Relaxed structures from a DFT study of Al substituting for Si at the coincidence interface of tetragonal WSi2(110) with N-terminated TiN(111)

They can include metastable forms and reference structures, such as a clean host or a free molecule. Learned potentials proposed many of the starting structures, and made any amorphous part.

A periodic cell (AlN36Si51Ti27W26), relaxed in r2SCAN with the first 30 atoms held:
141
Lattice="9.0291 0 0 4.4596 7.8509 0 0.211 0.8546 23.8092" pbc="T T T"
Ti 1.488 0.871 19.346
Ti 7.527 0.857 19.289
Ti 6.018 3.502 19.304
Ti 9.008 3.496 19.255
Ti 4.458 6.132 19.273
Ti 7.488 6.1 19.286
Ti 10.525 6.139 19.298
Ti 4.536 0.872 19.383
Ti 3.003 3.52 19.427
N 1.38 2.684 20.333
N 7.472 7.735 20.333
N 4.603 2.68 20.39
N 3.004 5.223 20.354
N 8.992 5.24 20.44
N 4.514 7.879 20.362
N 10.48 7.886 20.368
N 7.53 2.649 20.507
N 6.009 5.255 20.503
W 7.517 4.397 21.996
Si 5.136 3.008 22.128
Si 9.947 2.996 22.067
Si 9.708 5.662 22.109
Si 7.502 7.181 22.072
Si 7.518 1.8 22.158
Si 5.261 5.669 22.156
W 2.986 4.462 22.406
W 5.163 8.274 22.364
W 9.798 8.267 22.392
Si 12.005 7.001 22.517
Si 2.984 1.752 22.559
Si 8.385 4.158 0.607
Si 6.179 0.262 0.749
W 8.424 1.563 0.729
Si 1.634 2.888 0.744
Si 6.189 2.879 0.669
W 6.147 5.473 0.728
Si 8.407 6.768 0.74
Si 1.653 0.24 0.816
W 3.933 1.567 0.803
Si 3.908 4.165 0.754
W 10.647 5.477 0.809
Si 3.893 6.8 0.789
Si 2.812 0.91 3.027
Si 7.325 0.914 2.994
Si 5.046 2.21 3.029
Si 9.542 2.208 3.005
W 2.778 3.512 3.027
W 7.291 3.518 3
Si 5.042 4.83 2.99
Si 9.537 4.823 3.014
Si 7.266 6.12 2.997
Si 11.768 6.122 3.02
W 5.006 7.441 3.028
W 9.52 7.447 3.026
Si 1.671 0.243 5.287
Si 6.183 0.239 5.278
W 3.925 1.557 5.286
W 8.435 1.555 5.275
Si 1.662 2.863 5.293
Si 6.181 2.865 5.278
Si 3.891 4.159 5.281
Si 8.409 4.16 5.282
W 6.155 5.474 5.266
W 10.667 5.47 5.282
Si 3.89 6.788 5.286
Si 8.414 6.792 5.271
W 7.307 3.494 7.546
Si 5.027 4.817 7.522
Si 7.295 6.146 7.497
W 9.525 7.434 7.527
W 5.002 7.457 7.518
Si 2.807 0.895 7.595
Si 7.311 0.892 7.558
Si 5.045 2.191 7.584
Si 9.564 2.203 7.57
W 2.777 3.495 7.565
Si 9.549 4.814 7.59
Si 11.783 6.117 7.559
W 6.127 5.498 9.623
W 3.963 1.517 9.839
W 8.442 1.512 9.798
Si 6.191 2.838 9.835
Si 3.92 4.167 9.817
Si 8.316 4.253 9.834
W 10.651 5.466 9.786
Si 3.903 6.801 9.79
Si 8.396 6.785 9.829
Si 10.651 8.038 9.831
Si 1.709 2.765 9.945
Si 6.127 8.04 9.854
Si 5.332 4.954 11.77
W 9.351 3.559 11.994
W 3.022 3.644 12.108
Si 8.177 1.179 12.163
Al 10.473 6.176 12.202
Si 4.362 0.923 12.278
N 10.285 7.902 13.041
N 7.651 2.553 13.195
N 9.081 5.237 13.212
N 4.465 2.484 13.254
N 1.539 2.601 13.31
N 5.978 5.236 13.318
N 2.91 5.361 13.268
N 7.577 7.947 13.29
N 4.377 7.965 13.299
Ti 7.533 4.325 14.241
Ti 6.027 7.081 14.245
Ti 6.012 1.787 14.446
Ti 4.448 4.342 14.394
Ti 8.945 6.923 14.448
Ti 12.057 6.935 14.435
Ti 2.938 1.791 14.455
Ti 9.117 1.789 14.546
Ti 10.546 4.36 14.505
N 4.529 0.877 15.648
N 7.514 0.885 15.625
N 6.02 3.502 15.592
N 4.481 6.137 15.595
N 7.469 6.112 15.573
N 1.537 0.844 15.656
N 3.026 3.512 15.682
N 8.993 3.537 15.65
N 10.504 6.141 15.665
Ti 7.506 2.635 16.847
Ti 6.013 5.245 16.764
Ti 8.98 5.246 16.82
Ti 1.533 2.619 16.883
Ti 4.511 2.627 16.876
Ti 2.96 5.252 16.872
Ti 4.456 7.885 16.865
Ti 7.481 7.881 16.853
Ti 10.515 7.869 16.876
N 5.987 6.973 18.035
N 3.021 1.757 18.108
N 6.022 1.766 18.072
N 9.026 1.762 18.064
N 4.507 4.374 18.061
N 7.482 4.384 18.053
N 10.513 4.378 18.069
N 8.987 6.983 18.055
N 12.004 6.986 18.097

A periodic cell (AlN36Si51Ti27W26), relaxed in r2SCAN with the first 30 atoms held:
141
Lattice="9.0291 0 0 4.4596 7.8509 0 0.211 0.8546 23.8092" pbc="T T T"
Ti 1.488 0.871 19.346
Ti 7.527 0.857 19.289
Ti 6.018 3.502 19.304
Ti 9.008 3.496 19.255
Ti 4.458 6.132 19.273
Ti 7.488 6.1 19.286
Ti 10.525 6.139 19.298
Ti 4.536 0.872 19.383
Ti 3.003 3.52 19.427
N 1.38 2.684 20.333
N 7.472 7.735 20.333
N 4.603 2.68 20.39
N 3.004 5.223 20.354
N 8.992 5.24 20.44
N 4.514 7.879 20.362
N 10.48 7.886 20.368
N 7.53 2.649 20.507
N 6.009 5.255 20.503
W 7.517 4.397 21.996
Si 5.136 3.008 22.128
Si 9.947 2.996 22.067
Si 9.708 5.662 22.109
Si 7.502 7.181 22.072
Si 7.518 1.8 22.158
Si 5.261 5.669 22.156
W 2.986 4.462 22.406
W 5.163 8.274 22.364
W 9.798 8.267 22.392
Si 12.005 7.001 22.517
Si 2.984 1.752 22.559
Si 8.379 4.17 0.607
Si 6.173 0.274 0.748
W 8.416 1.575 0.728
Si 6.182 2.892 0.668
Si 10.657 2.899 0.743
W 6.141 5.485 0.729
Si 8.4 6.779 0.74
Si 1.645 0.252 0.816
W 3.927 1.579 0.802
Si 3.901 4.177 0.754
W 10.64 5.488 0.809
Si 3.886 6.812 0.789
Si 2.799 0.931 3.024
Si 7.313 0.935 2.993
Si 5.036 2.232 3.026
Si 9.53 2.229 3.003
W 2.767 3.532 3.026
W 7.281 3.539 3
Si 9.527 4.845 3.016
Si 5.03 4.851 2.99
Si 7.254 6.141 2.997
Si 11.755 6.143 3.021
W 4.993 7.462 3.028
W 9.508 7.469 3.026
Si 1.651 0.272 5.282
Si 6.166 0.269 5.278
W 3.908 1.588 5.284
W 8.418 1.586 5.273
Si 1.644 2.895 5.291
Si 6.168 2.898 5.273
Si 3.873 4.191 5.281
Si 8.396 4.192 5.285
W 6.138 5.504 5.266
W 10.65 5.502 5.282
Si 3.87 6.817 5.288
Si 8.398 6.822 5.27
W 7.292 3.537 7.548
Si 5.005 4.858 7.521
Si 7.274 6.184 7.498
W 4.975 7.494 7.516
W 9.509 7.462 7.529
Si 2.782 0.932 7.569
Si 7.292 0.93 7.554
Si 5.029 2.236 7.558
Si 9.541 2.243 7.567
W 2.745 3.552 7.564
Si 9.53 4.856 7.615
Si 11.756 6.153 7.582
W 6.101 5.542 9.623
W 3.932 1.577 9.747
W 8.42 1.555 9.797
Si 6.166 2.884 9.812
Si 3.9 4.207 9.81
Si 3.881 6.848 9.807
Si 8.359 6.853 9.844
Si 6.109 8.082 9.826
Si 10.615 8.116 9.819
Si 1.699 2.782 9.928
Si 8.281 4.306 9.872
W 10.628 5.525 9.884
Si 5.335 4.936 11.768
W 9.372 3.512 11.971
W 3.053 3.574 12.096
Al 4.392 0.845 12.198
Si 8.181 1.164 12.161
Si 10.495 6.098 12.274
N 10.388 7.734 13.062
N 7.658 2.541 13.194
N 9.148 5.239 13.178
N 11.895 5.349 13.238
N 4.488 2.503 13.283
N 1.552 2.579 13.318
N 5.984 5.217 13.316
N 4.385 7.95 13.297
N 7.543 7.888 13.346
Ti 7.55 4.315 14.231
Ti 6.023 7.056 14.247
Ti 2.959 1.749 14.426
Ti 5.991 1.8 14.419
Ti 4.452 4.33 14.401
Ti 12.039 6.965 14.437
Ti 9.126 1.778 14.543
Ti 10.556 4.33 14.517
Ti 8.945 6.946 14.479
N 4.538 0.867 15.645
N 7.516 0.878 15.624
N 6.027 3.491 15.584
N 8.995 3.526 15.644
N 4.481 6.126 15.597
N 7.474 6.092 15.578
N 1.542 0.836 15.662
N 3.035 3.494 15.682
N 10.509 6.123 15.672
Ti 7.522 2.621 16.84
Ti 6.016 5.238 16.769
Ti 8.987 5.228 16.826
Ti 1.534 2.622 16.882
Ti 4.507 2.607 16.868
Ti 2.971 5.256 16.878
Ti 4.458 7.857 16.866
Ti 7.485 7.867 16.854
Ti 10.523 7.857 16.881
N 5.99 6.965 18.038
N 3.023 1.752 18.108
N 6.024 1.762 18.07
N 9.028 1.757 18.061
N 4.51 4.366 18.06
N 7.485 4.375 18.05
N 10.516 4.37 18.071
N 8.989 6.978 18.056
N 12.007 6.984 18.102

A periodic cell (AlN36Si51Ti27W26), relaxed in r2SCAN with the first 30 atoms held:
141
Lattice="9.0291 0 0 4.4596 7.8509 0 0.211 0.8546 23.8092" pbc="T T T"
Ti 1.488 0.871 19.346
Ti 7.527 0.857 19.289
Ti 6.018 3.502 19.304
Ti 9.008 3.496 19.255
Ti 4.458 6.132 19.273
Ti 7.488 6.1 19.286
Ti 10.525 6.139 19.298
Ti 4.536 0.872 19.383
Ti 3.003 3.52 19.427
N 1.38 2.684 20.333
N 7.472 7.735 20.333
N 4.603 2.68 20.39
N 3.004 5.223 20.354
N 8.992 5.24 20.44
N 4.514 7.879 20.362
N 10.48 7.886 20.368
N 7.53 2.649 20.507
N 6.009 5.255 20.503
W 7.517 4.397 21.996
Si 5.136 3.008 22.128
Si 9.947 2.996 22.067
Si 9.708 5.662 22.109
Si 7.502 7.181 22.072
Si 7.518 1.8 22.158
Si 5.261 5.669 22.156
W 2.986 4.462 22.406
W 5.163 8.274 22.364
W 9.798 8.267 22.392
Si 12.005 7.001 22.517
Si 2.984 1.752 22.559
Si 8.378 4.162 0.609
W 8.416 1.567 0.732
Si 6.181 2.884 0.673
Si 10.657 2.892 0.746
W 6.14 5.477 0.732
Si 8.4 6.772 0.742
Si 1.645 0.244 0.818
Si 6.172 0.266 0.752
W 3.926 1.571 0.806
Si 3.9 4.169 0.758
W 10.64 5.481 0.81
Si 3.886 6.804 0.791
Si 2.799 0.917 3.03
Si 7.312 0.921 2.998
Si 5.033 2.218 3.034
Si 9.529 2.216 3.008
W 2.765 3.519 3.032
W 7.279 3.525 3.006
Si 5.029 4.837 2.995
Si 9.526 4.831 3.019
Si 7.252 6.127 3.001
Si 11.755 6.129 3.025
W 4.993 7.448 3.033
W 9.507 7.455 3.03
Si 6.164 0.25 5.284
Si 1.65 0.254 5.293
W 3.905 1.569 5.294
W 8.417 1.566 5.282
Si 1.642 2.874 5.299
Si 6.164 2.878 5.279
Si 3.87 4.171 5.291
Si 8.392 4.172 5.29
W 6.135 5.485 5.273
W 10.649 5.481 5.291
Si 3.87 6.798 5.293
Si 8.395 6.803 5.273
Si 5.002 4.835 7.531
Si 7.272 6.161 7.503
W 9.502 7.443 7.535
W 4.977 7.465 7.527
Si 2.78 0.911 7.593
Si 7.293 0.909 7.561
Si 5.021 2.21 7.581
Si 9.536 2.217 7.585
W 2.748 3.518 7.583
W 7.282 3.518 7.552
Si 9.529 4.829 7.606
Si 11.757 6.131 7.587
W 6.102 5.514 9.632
W 3.933 1.536 9.834
W 8.405 1.555 9.777
Si 6.166 2.857 9.836
Si 3.896 4.187 9.82
Si 8.29 4.269 9.845
Si 3.883 6.843 9.835
Si 8.359 6.809 9.842
Si 6.09 8.06 9.85
Si 10.632 8.088 9.786
W 10.62 5.494 9.878
Si 1.67 2.747 9.971
Si 5.322 4.948 11.779
W 9.279 3.461 12.021
W 3.019 3.603 12.098
Si 4.349 0.921 12.237
Al 7.749 0.946 12.19
Si 10.47 6.088 12.241
N 10.417 7.854 12.875
N 4.49 2.454 13.236
N 7.616 2.591 13.227
N 9.14 5.268 13.17
N 11.856 5.381 13.234
N 1.533 2.574 13.279
N 5.984 5.238 13.318
N 7.627 7.928 13.28
N 4.391 7.898 13.355
Ti 6.004 7.085 14.227
Ti 7.555 4.356 14.251
Ti 2.949 1.783 14.448
Ti 6.066 1.856 14.448
Ti 4.441 4.33 14.358
Ti 9.112 1.764 14.466
Ti 10.543 4.34 14.515
Ti 12.094 6.942 14.484
Ti 8.946 6.956 14.49
N 1.537 0.841 15.644
N 4.547 0.882 15.639
N 7.522 0.887 15.628
N 6.02 3.511 15.584
N 8.995 3.524 15.642
N 4.488 6.118 15.595
N 7.487 6.119 15.574
N 3.038 3.504 15.67
N 10.511 6.132 15.667
Ti 7.526 2.627 16.842
Ti 6.027 5.252 16.765
Ti 8.997 5.252 16.831
Ti 1.536 2.622 16.87
Ti 4.498 2.614 16.871
Ti 2.964 5.233 16.873
Ti 4.465 7.887 16.863
Ti 7.494 7.866 16.853
Ti 10.514 7.864 16.88
N 5.99 6.972 18.035
N 3.021 1.758 18.103
N 6.028 1.767 18.068
N 9.029 1.76 18.063
N 4.514 4.372 18.057
N 7.487 4.379 18.051
N 10.518 4.371 18.07
N 8.988 6.983 18.058
N 12.011 6.987 18.095

A periodic cell (AlN36Si51Ti27W26), relaxed in r2SCAN with the first 30 atoms held:
141
Lattice="9.0291 0 0 4.4596 7.8509 0 0.211 0.8546 23.8092" pbc="T T T"
Ti 1.488 0.871 19.346
Ti 7.527 0.857 19.289
Ti 6.018 3.502 19.304
Ti 9.008 3.496 19.255
Ti 4.458 6.132 19.273
Ti 7.488 6.1 19.286
Ti 10.525 6.139 19.298
Ti 4.536 0.872 19.383
Ti 3.003 3.52 19.427
N 1.38 2.684 20.333
N 7.472 7.735 20.333
N 4.603 2.68 20.39
N 3.004 5.223 20.354
N 8.992 5.24 20.44
N 4.514 7.879 20.362
N 10.48 7.886 20.368
N 7.53 2.649 20.507
N 6.009 5.255 20.503
W 7.517 4.397 21.996
Si 5.136 3.008 22.128
Si 9.947 2.996 22.067
Si 9.708 5.662 22.109
Si 7.502 7.181 22.072
Si 7.518 1.8 22.158
Si 5.261 5.669 22.156
W 2.986 4.462 22.406
W 5.163 8.274 22.364
W 9.798 8.267 22.392
Si 12.005 7.001 22.517
Si 2.984 1.752 22.559
Si 8.368 4.171 0.613
W 8.404 1.577 0.74
Si 6.17 2.893 0.681
Si 10.647 2.9 0.75
W 6.129 5.486 0.741
Si 8.389 6.781 0.747
Si 1.634 0.254 0.823
Si 6.16 0.275 0.757
W 3.914 1.58 0.812
Si 3.89 4.179 0.764
W 10.629 5.49 0.815
Si 3.876 6.814 0.795
Si 2.779 0.933 3.04
Si 7.291 0.938 3.005
Si 5.013 2.234 3.044
Si 9.51 2.233 3.016
W 2.746 3.536 3.041
W 7.258 3.542 3.019
Si 9.506 4.848 3.027
Si 5.009 4.854 3.008
Si 7.233 6.143 3.014
Si 11.735 6.146 3.034
W 4.974 7.464 3.043
W 9.486 7.47 3.041
Si 1.622 0.277 5.303
Si 6.131 0.274 5.293
W 3.876 1.594 5.306
W 8.388 1.589 5.293
Si 1.617 2.902 5.309
Si 6.133 2.903 5.296
Si 3.848 4.198 5.306
Si 8.363 4.198 5.302
W 6.106 5.51 5.298
W 10.62 5.506 5.3
Si 3.843 6.823 5.304
Si 8.361 6.824 5.296
W 4.936 7.503 7.549
W 9.459 7.475 7.546
Si 2.748 0.941 7.601
Si 7.245 0.94 7.556
Si 4.988 2.249 7.608
Si 9.506 2.253 7.572
W 7.249 3.545 7.564
W 2.721 3.552 7.595
Si 4.974 4.872 7.583
Si 9.481 4.863 7.617
Si 7.209 6.187 7.567
Si 11.715 6.153 7.589
W 6.031 5.573 9.718
W 8.369 1.591 9.781
Si 12.819 6.876 9.785
Si 10.577 8.136 9.797
W 3.89 1.557 9.85
Si 1.636 2.803 9.886
Si 6.129 2.937 9.876
Si 3.919 4.226 9.908
Si 8.199 4.326 9.895
W 10.568 5.544 9.86
Si 8.319 6.844 9.862
Si 6.057 8.111 9.865
W 2.887 3.512 12.037
W 9.323 3.516 11.966
Si 8.139 1.165 12.123
Al 4.712 6.095 12.126
Si 10.448 6.137 12.217
Si 4.336 0.921 12.255
N 10.3 7.809 12.961
N 2.974 5.404 13.057
N 4.381 7.825 13.139
N 4.477 2.482 13.221
N 7.671 2.514 13.198
N 9.159 5.266 13.168
N 1.538 2.541 13.317
N 5.938 5.306 13.315
N 7.612 7.936 13.309
Ti 7.458 4.385 14.175
Ti 6.043 1.796 14.416
Ti 4.515 4.287 14.356
Ti 6.12 7.043 14.365
Ti 2.963 1.775 14.466
Ti 9.15 1.785 14.517
Ti 10.591 4.325 14.46
Ti 8.966 6.948 14.457
Ti 12.056 6.973 14.508
N 4.559 0.873 15.643
N 7.544 0.872 15.596
N 6.046 3.501 15.555
N 9.031 3.514 15.617
N 4.488 6.123 15.603
N 7.502 6.089 15.576
N 10.534 6.116 15.643
N 1.549 0.856 15.673
N 3.045 3.505 15.668
Ti 7.516 2.607 16.807
Ti 6.023 5.237 16.766
Ti 9.005 5.243 16.787
Ti 1.565 2.606 16.888
Ti 4.526 2.628 16.852
Ti 2.982 5.238 16.872
Ti 4.473 7.873 16.866
Ti 7.5 7.867 16.856
Ti 10.539 7.856 16.873
N 7.498 4.371 18.04
N 6.001 6.967 18.038
N 3.036 1.757 18.111
N 6.037 1.766 18.065
N 9.033 1.763 18.056
N 4.521 4.366 18.057
N 10.523 4.371 18.061
N 8.999 6.971 18.054
N 12.009 6.984 18.097

A periodic cell (AlN36Si51Ti27W26), relaxed in r2SCAN with the first 30 atoms held:
141
Lattice="9.0291 0 0 4.4596 7.8509 0 0.211 0.8546 23.8092" pbc="T T T"
Ti 1.488 0.871 19.346
Ti 7.527 0.857 19.289
Ti 6.018 3.502 19.304
Ti 9.008 3.496 19.255
Ti 4.458 6.132 19.273
Ti 7.488 6.1 19.286
Ti 10.525 6.139 19.298
Ti 4.536 0.872 19.383
Ti 3.003 3.52 19.427
N 1.38 2.684 20.333
N 7.472 7.735 20.333
N 4.603 2.68 20.39
N 3.004 5.223 20.354
N 8.992 5.24 20.44
N 4.514 7.879 20.362
N 10.48 7.886 20.368
N 7.53 2.649 20.507
N 6.009 5.255 20.503
W 7.517 4.397 21.996
Si 5.136 3.008 22.128
Si 9.947 2.996 22.067
Si 9.708 5.662 22.109
Si 7.502 7.181 22.072
Si 7.518 1.8 22.158
Si 5.261 5.669 22.156
W 2.986 4.462 22.406
W 5.163 8.274 22.364
W 9.798 8.267 22.392
Si 12.005 7.001 22.517
Si 2.984 1.752 22.559
Si 8.383 4.162 0.613
W 8.421 1.566 0.733
Si 6.186 2.883 0.675
Si 10.661 2.891 0.748
W 6.145 5.476 0.733
Si 8.405 6.771 0.744
Si 1.65 0.243 0.821
Si 6.176 0.266 0.754
W 3.93 1.57 0.806
Si 3.905 4.169 0.758
W 10.645 5.48 0.812
Si 3.891 6.803 0.793
Si 2.808 0.915 3.034
Si 7.32 0.919 3.002
Si 5.043 2.216 3.038
Si 9.537 2.213 3.014
W 2.773 3.518 3.032
W 7.288 3.523 3.006
Si 5.037 4.836 2.998
Si 9.534 4.831 3.023
Si 7.263 6.127 3.006
Si 11.764 6.129 3.03
W 5.001 7.448 3.034
W 9.516 7.454 3.032
Si 6.179 0.249 5.292
Si 1.664 0.25 5.293
W 3.919 1.566 5.293
W 8.427 1.562 5.288
Si 1.655 2.872 5.298
Si 6.175 2.873 5.29
Si 3.885 4.169 5.293
Si 8.405 4.17 5.288
W 6.149 5.482 5.27
W 10.662 5.481 5.29
Si 3.88 6.796 5.305
Si 8.412 6.803 5.294
Si 5.017 4.827 7.526
Si 7.288 6.157 7.499
W 9.51 7.435 7.538
W 4.996 7.463 7.532
Si 2.794 0.91 7.603
Si 7.3 0.9 7.614
Si 5.037 2.188 7.599
Si 9.562 2.217 7.569
W 2.769 3.518 7.56
W 7.3 3.51 7.551
Si 9.545 4.824 7.611
Si 11.758 6.133 7.602
W 6.124 5.507 9.631
W 8.479 1.56 9.805
Si 6.183 2.842 9.8
Si 3.918 4.184 9.818
Si 8.308 4.265 9.839
Si 3.894 6.822 9.785
Si 8.39 6.809 9.808
W 3.9 1.565 9.85
Si 1.698 2.787 9.946
W 10.641 5.423 9.887
Si 6.125 8.05 9.861
Al 10.661 8.084 10.071
Si 5.329 4.954 11.774
W 9.336 3.509 12.009
W 3.034 3.604 12.104
Si 4.319 0.899 12.248
Si 8.189 1.169 12.154
Si 10.448 6.099 12.242
N 10.275 7.792 12.941
N 4.485 2.444 13.238
N 7.641 2.541 13.191
N 9.124 5.261 13.181
N 11.857 5.396 13.22
N 1.547 2.593 13.305
N 5.984 5.236 13.317
N 7.571 7.936 13.29
N 4.376 7.958 13.296
Ti 7.546 4.327 14.231
Ti 6.024 7.073 14.255
Ti 6.027 1.806 14.437
Ti 4.442 4.334 14.363
Ti 12.065 6.963 14.45
Ti 2.944 1.785 14.455
Ti 9.127 1.791 14.537
Ti 10.549 4.351 14.518
Ti 8.936 6.953 14.472
N 4.536 0.875 15.639
N 7.515 0.885 15.62
N 6.018 3.498 15.571
N 8.991 3.538 15.643
N 4.475 6.13 15.579
N 7.473 6.107 15.568
N 1.539 0.841 15.658
N 3.038 3.511 15.676
N 10.506 6.139 15.662
Ti 7.517 2.625 16.838
Ti 6.013 5.248 16.761
Ti 8.978 5.247 16.818
Ti 1.534 2.625 16.876
Ti 4.505 2.618 16.865
Ti 2.967 5.25 16.868
Ti 4.455 7.882 16.861
Ti 7.485 7.874 16.851
Ti 10.514 7.861 16.877
N 7.482 4.379 18.049
N 5.987 6.97 18.033
N 3.022 1.758 18.106
N 6.024 1.766 18.068
N 9.027 1.762 18.063
N 4.509 4.371 18.057
N 10.514 4.377 18.067
N 8.986 6.982 18.056
N 12.007 6.987 18.097

A periodic cell (AlN36Si51Ti27W26), relaxed in r2SCAN with the first 30 atoms held:
141
Lattice="9.0291 0 0 4.4596 7.8509 0 0.211 0.8546 23.8092" pbc="T T T"
Ti 1.488 0.871 19.346
Ti 7.527 0.857 19.289
Ti 6.018 3.502 19.304
Ti 9.008 3.496 19.255
Ti 4.458 6.132 19.273
Ti 7.488 6.1 19.286
Ti 10.525 6.139 19.298
Ti 4.536 0.872 19.383
Ti 3.003 3.52 19.427
N 1.38 2.684 20.333
N 7.472 7.735 20.333
N 4.603 2.68 20.39
N 3.004 5.223 20.354
N 8.992 5.24 20.44
N 4.514 7.879 20.362
N 10.48 7.886 20.368
N 7.53 2.649 20.507
N 6.009 5.255 20.503
W 7.517 4.397 21.996
Si 5.136 3.008 22.128
Si 9.947 2.996 22.067
Si 9.708 5.662 22.109
Si 7.502 7.181 22.072
Si 7.518 1.8 22.158
Si 5.261 5.669 22.156
W 2.986 4.462 22.406
W 5.163 8.274 22.364
W 9.798 8.267 22.392
Si 12.005 7.001 22.517
Si 2.984 1.752 22.559
Si 8.386 4.163 0.611
W 8.424 1.567 0.732
Si 1.635 2.892 0.749
Si 6.189 2.884 0.676
W 6.148 5.478 0.733
Si 8.407 6.772 0.745
Si 1.653 0.244 0.82
Si 6.179 0.267 0.752
W 3.933 1.571 0.805
Si 3.908 4.17 0.757
W 10.647 5.481 0.811
Si 3.893 6.804 0.792
Si 2.814 0.918 3.034
Si 7.325 0.921 3.001
Si 5.047 2.219 3.035
Si 9.543 2.216 3.01
W 2.779 3.519 3.031
W 7.293 3.525 3.006
Si 5.042 4.838 2.998
Si 9.539 4.831 3.023
Si 7.267 6.128 3.004
Si 11.769 6.13 3.027
W 5.007 7.449 3.033
W 9.521 7.456 3.031
Si 1.672 0.253 5.292
Si 6.185 0.252 5.293
W 3.927 1.57 5.297
W 8.437 1.564 5.281
Si 1.663 2.876 5.297
Si 6.182 2.877 5.284
Si 3.894 4.173 5.296
Si 8.413 4.171 5.3
W 6.155 5.486 5.273
W 10.669 5.484 5.285
Si 3.89 6.797 5.296
Si 8.418 6.804 5.278
W 7.326 3.521 7.535
Si 5.04 4.822 7.545
Si 7.297 6.163 7.504
W 9.532 7.442 7.545
W 5.001 7.467 7.52
Si 2.806 0.908 7.59
Si 7.315 0.921 7.579
Si 5.048 2.212 7.618
Si 9.573 2.218 7.575
W 2.773 3.522 7.578
Si 9.556 4.832 7.602
Si 11.781 6.128 7.582
W 6.126 5.547 9.64
W 3.921 1.506 9.843
W 8.496 1.5 9.804
Si 3.933 4.164 9.818
Si 8.307 4.263 9.814
Si 3.902 6.817 9.811
Si 6.129 8.057 9.839
Si 10.655 8.093 9.805
Si 1.712 2.769 9.948
W 10.637 5.496 9.884
Si 8.382 6.798 9.852
Al 6.195 2.854 9.973
Si 5.314 4.987 11.773
W 9.33 3.499 11.989
W 3.03 3.614 12.104
Si 8.19 1.154 12.152
Si 10.437 6.114 12.249
Si 4.331 0.878 12.256
N 10.258 7.784 12.974
N 4.477 2.44 13.233
N 7.642 2.534 13.187
N 9.118 5.25 13.175
N 11.848 5.393 13.223
N 1.54 2.592 13.298
N 5.98 5.234 13.322
N 4.373 7.95 13.304
N 7.564 7.93 13.296
Ti 7.537 4.323 14.232
Ti 6.019 7.069 14.254
Ti 6.02 1.798 14.438
Ti 4.438 4.331 14.362
Ti 2.937 1.78 14.453
Ti 9.12 1.786 14.541
Ti 10.541 4.347 14.513
Ti 8.932 6.951 14.483
Ti 12.054 6.958 14.454
N 4.53 0.873 15.641
N 7.51 0.881 15.622
N 6.013 3.495 15.571
N 8.986 3.534 15.642
N 4.47 6.126 15.581
N 7.465 6.101 15.572
N 1.535 0.839 15.659
N 3.033 3.509 15.673
N 10.501 6.133 15.664
Ti 7.513 2.624 16.837
Ti 6.009 5.243 16.762
Ti 8.976 5.243 16.819
Ti 1.531 2.622 16.877
Ti 4.502 2.616 16.864
Ti 2.962 5.246 16.869
Ti 4.452 7.88 16.861
Ti 7.479 7.871 16.853
Ti 10.51 7.859 16.878
N 7.479 4.378 18.049
N 5.984 6.968 18.034
N 3.02 1.757 18.106
N 6.022 1.765 18.068
N 9.025 1.761 18.064
N 4.506 4.369 18.058
N 10.512 4.375 18.067
N 8.984 6.981 18.056
N 12.005 6.986 18.097
